tetragonal Ta4Co5(1 0 0) surface (I4/mmm, no. 139), thickness t = 8.0 Å | DFT (PBEsol) | calculated bandgap energy: 0.00 eV
monoclinic MgY2ZnCd3 (Cm, no. 8) | DFT (r2SCAN) | B_0: 62 GPa
tetragonal SnGe2SiS8 (P-4, no. 81) | DFT (PBEsol) | CBM effective mass: 0.58 m₀
cubic YB6 (Pm-3m, no. 221), F-for-B substitution, 1 of 24 replaced | DFT (r2SCAN) (remark: doubtful) | ΔE_sub: -0.19 eV
trigonal Nb4IrRhAl6 (P-3m1, no. 164) | DFT (r2SCAN) | ΔH_f: -0.70 eV atom⁻¹
monoclinic Ir2PtGe4(0 0 1) surface (C2/m, no. 12), thickness t = 16.9 Å | DFT (r2SCAN) | workfunction: 4.76 eV
Ti6Al2O, (0001) slab, thickness ≈ 9 Å, indices referred to the ordered cell, Hf substituted for the outermost Ti | DFT (r2SCAN) | workfunction: 4.32 eV
ZrCoNiSn (F-43m) | PBEsol+DMFT | highest long-lived on-site d-electron moment in the paramagnetic (PM) phase: 0.487 μB | max. d-shell μ_inst: 1.443 μB
hexagonal Ti7Co3 (P6_3mc, no. 186), neutral Ti vacancy (site 1 of 3), 40-atom supercell, Ti-rich conditions | MACE-MPA-0 (machine-learned potential) | E_form: 1.89 eV
rhombohedral MoB3 (R-3m, no. 166), S-for-B substitution, 1 of 24 replaced | DFT (r2SCAN) | N(E) within ~0.4 eV of E_F: 0.231 states/eV per atom
cubic LaYOs4 (F-43m, no. 216), Lu-for-Y substitution, 1 of 4 replaced | AM05 (remark: doubtful: it includes the strain energy of another functional's geometry) | ΔE_sub: -0.03 eV
karrooite (MgTi2O5) (Cmcm), Zn substituting for Ti, 1 in 12 | hybrid DFT (HSE06) | unit-cell parameter a: 3.730 Å | lattice constant b: 9.735 Å | c lattice constant: 10.00 Å | ⟨d⟩ from the doped site to its 6 NNs: 2.050 Å | per-atom volume change ΔV/V_0: 0.734 %
tetragonal Zr2CoPt3Si4 (P-4m2, no. 115), neutral Zr vacancy, 40-atom supercell, elemental reference states | MACE-MPA-0 (machine-learned potential) | E_form: 3.26 eV
monoclinic CaIrO4 (P2_1/c, no. 14) | hybrid DFT (HSE06) (remark: doubtful: it includes the strain energy of another functional's geometry) | ΔH_f: -1.30 eV atom⁻¹
Mg4Pd2Ag3 (P-3m1), (10-10) surface, 3.9 Å film | DFT (r2SCAN) (remark: doubtful) | workfunction: 3.63 eV
monoclinic Ga6PAs5 (C2, no. 5) | DFT (r2SCAN) | calculated lowest direct bandgap: 1.179 eV